Simulation summary

| Crystal | System | Functional | Remark | Binding energy Eb of the fluorine 1s level with respect to the vacuum level of the surface without adsorbates (calibrated to one measured line) [eV] |
|---|---|---|---|---|
| bare m-HfO2(001) surface | F atom (bonded to C; F-C 1.32 Å; one of 2 alike) of intact adsorbed hexafluoroacetylacetone (enol), coverage 0.95 per nm² | HSE06 ΔSCF on r2SCAN+rVV10 geometries | its lab check passed, but had no case like this; the surface is metastable, as it has a lower form; at best metastable, as a reacted form is lower; a bond of the surface opens | 694.32 |